Crystal & Symmetry & Theory & Bulk modulus K [GPa] \\
\hline
Cu$_{3}$Mo$_{13}$ & #38 & EAM (force field) & 204 \\